Computed values

DD-RSH-CAM predicts that Sn_Si in ordered Ge0.25Si0.75 (space group P-4m2, No. 115) (an ordered alloy, on the 2g site with 2 Si + 2 Ge neighbours at a mean 2.38 Å) (remark: this method missed its lab check) has an only stable charge of 0.00 e.
r²SCAN+rVV10 with HSE06 band edges predicts that P_Sb in InSb (remark: this method missed its lab check) has an only stable charge of 0.00 e.
HSE predicts that Sr on Sn's site in alpha-SnO (space group P4/nmm) (remark: this method missed its lab check) has an only stable charge of 0.00 e.
r²SCAN+rVV10 with HSE06 band edges gives Y_Al in ordered In0.75Al0.25As (space group P-43m, No. 215) (an ordered alloy) an only stable charge of 0.00 e.
r²SCAN with HSE06 band edges predicts that Zr_Ti in anatase TiO2 (space group I4_1/amd, No. 141) (remark: a further charge may be stable) has an only stable charge of 0.00 e.
r²SCAN with HSE06 band edges predicts that In on Zr's site in monoclinic ZrO2 (space group P21/c) (remark: a further charge may be stable; this method missed its lab check) has an only stable charge of -1 e.
r²SCAN+rVV10 with HSE06 band edges gives S_Te in rhombohedral GeTe (remark: this method missed its lab check) an only stable charge of 0.00 e.
DD-RSH-CAM predicts that Sb_P in zincblende BP has an only stable charge of 0.00 e.
HSE predicts that interstitial O in 2H-MoS2 (space group P63/mmc) (remark: a further charge may be stable; a lower state may be missing; this method missed its lab check) has an only stable charge of 0.00 e.
r²SCAN with HSE06 band edges gives Ar_i in bixbyite In2O3 (remark: the carriers may be the host's own; a lower state may be missing; a further charge may be stable) an only stable charge of 0.00 e.
DD-RSH-CAM gives Y_Al in CuAu-ordered Ga0.5Al0.5As (an ordered alloy) an only stable charge of 0.00 e.
DD-RSH-CAM gives Ar_i in beta-Si3N4 (space group P6_3/m, No. 176) (remark: a lower state may be missing; this method missed its lab check) an only stable charge of 0.00 e.